{"compound": "Ca2Y4PtAu5", "space_group": "I4/mmm", "method": "revTPSS", "remark": "doubtful: it includes the strain energy of another functional's geometry", "E_mix (ref. CaY2Au3 and CaY2Pt3, both P4/mmm) [meV/atom]": -5.098}